Compound  Case  Functional  Remark  Magnitude of the vacuum potential step across the slab [eV]
vacuum-separated HfO2 (001) slab containing 6 cation planes and constructed from the tetragonal structure (space group P42/nmc)  Miller indices referred to a 3.6 × 3.6 × 5.2 Å cell, 1 H2O adsorbed per 25 Å² surface cell on each side  r2SCAN+rVV10  not checked against measurements; the film left that phase as it relaxed, and what it became depends on the search; sensitive to the arrangement of H  0.00